At the DFT-r2SCAN level, Zn₂GaO₂N in #36 (remark: signs depend on the cell's orientation) shows a piezoelectric modulus e15 of 0.42 C/m², a piezoelectric modulus e24 of 0.41 C/m², a piezoelectric modulus e31 of 0.65 C/m², a piezoelectric modulus e32 of 0.63 C/m² and a piezoelectric modulus e33 of -0.92 C/m².